PBEsol on HSE06 geometries predicts that the point defect Cr_Mg in MgO (charge +1, spin 3/2, about Oh symmetry, nucleus: Cr with 6 O at 2.02 Å, part of the defect and with the most spin) (remark: transition-metal guests' couplings missed their lab check; the orbital term is left out, and may be large) has an isotropic ⁵³Cr hyperfine coupling constant of 27.7 MHz and an anisotropic hyperfine constant b of ⁵³Cr (A∥ = a + 2b) of 0.00 MHz.
DD-PBE0 on HSE06 geometries gives Ga on Si's site next to interstitial Cr in diamond cubic Si (space group Fd-3m) (charge +1, spin 2, about Cs symmetry, nucleus: Cr with 1 Ga at 2.46 Å and 9 Si at 2.52 to 2.82 Å, part of the defect and with the most spin) (remark: transition-metal guests' couplings missed their lab check; the orbital term is left out, and may be large) an isotropic ⁵³Cr hyperfine coupling constant of 15.5 MHz and an anisotropic hyperfine constant b of ⁵³Cr (A∥ = a + 2b) of -2.76 MHz.
hybrid DFT (HSE06) predicts that the point defect Cr_Al in alpha-Al2O3 (charge -2, spin 5/2, about C3 symmetry, nucleus: Cr with 3 O at 2.01 Å, part of the defect and with the most spin) (remark: transition-metal guests' couplings missed their lab check; the orbital term is left out, and may be large) has an isotropic ⁵³Cr hyperfine coupling constant of 15.4 MHz and an anisotropic hyperfine constant b of ⁵³Cr (A∥ = a + 2b) of 1.11 MHz.